First-principles data

crystal, system, method, Wiberg index of the scissile Si–O bond to the leaving group, intrinsic atomic orbital (IAO) charge on the Si center [e], IAO atomic charge on the departing O atom [e]
third transition state in the aqueous cleavage of the Si-O bond of Si(OSiH3)3-OSiH3 (a cluster model of SiO2) by HF with HCl, "3 further explicit waters, etchant at 1 mol/L, its parts already together, associative path; at this point: Si-O breaks", ωB97M-V/SMD//B3LYP-D4, 0.23, 1.93, -0.85